| compound | space group | system | method | remark | surface energy σ [J/m²] |
|---|---|---|---|---|---|
| Mg3B2O2 | R-3m | (10-17) surface | r2SCAN | - | 1.37 |
| Mn4Ni5Al3 | P3m1 | (11-21) surface | r2SCAN | - | 1.96 |
| Sc4Zr9S24 | P-3m1 | (01-11) surface | r²SCAN+rVV10 | - | 0.83 |
| Zn2Mg9As4Te5 (0001) surface | R-3m | - | r²SCAN+rVV10 | - | 0.75 |
| OsWNb3TiB4 (0 0 1) surface | Pm | - | r2SCAN | - | 3.49 |
| Os7ScHo2B2 (11-26) surface | R3m | - | r2SCAN | - | 2.42 |
| Cu2O (0 1 0) surface | Cmme | - | r²SCAN+U+rVV10 | may be polar | 1.61 |
| Pt3Ga2Si4 | Pmmn | (021) surface | r2SCAN | - | 1.21 |